| crystal | case | functional | remark | result |
|---|---|---|---|---|
| amorphous HfO₂ slab with an areal density of 6.7 OH per nm² | etch step *Hf + *OH + HF(g) + HF(g) → *Hf-F + HF(g) + H2O(g) (HF turning OH into H2O, with a second HF as the proton's relay), 1.19 nm² surface cell | rev-vdW-DF2//r2SCAN+rVV10 | not checked against measurements; a better way to the gas may need less; one patch of a glass that a learned potential made | combined desorption energy of the two gas-phase products 1.80 eV |
| hydroxylated α-Al₂O₃(11̄02) with 4.1 terminal and 4.1 bridging OH per nm² | etch step *Al + *OH + HF(g) + NH3(g) → *Al-F + H2O(g) + NH3(g) (HF turning OH into H2O, with NH3 as the proton's relay), 1.22 nm² surface cell | RPBE//r2SCAN+rVV10 | not checked against measurements; a better way to the gas may need less | E_des (both gaseous products together) 1.60 eV |